Simulation summary

Compound; Symmetry; Case; Functional; Remark; Result; measured
ScSb₃Se₂Te₄; -; neutral vacancy on the Sb sublattice (site 3 of 3) in a sheet, 20-atom cell; DFT-PBE; doubtful; work function 5.0 eV; -
rhombohedral ordered Si₀.₅Ge₀.₁₂₅Sn₀.₃₇₅; R3m, No. 160; neutral Si-on-Ge antisite, 32-atom cell; DFT-PBEsol; -; "mean outward shift of the defect site's first shell of neighbours -0.041 Å; largest shift of a host atom 0.042 Å"; -
thortveitite-type In₂Ge₂O₇(110) surface; C2/m, No. 12; 15.7 Å film; DFT-PBEsol; -; calculated band gap 1.6 eV; bulk In2Ge2O7 (C2/m): band gap 4.43 eV
Zn5S3TeSe; P1; -; DFT-r2SCAN; doubtful: it includes the strain energy of another functional's geometry; energy of mixing from Zn5S3Se2 and Zn5S3Te2 in the C2 structure 4.023 meV/atom; -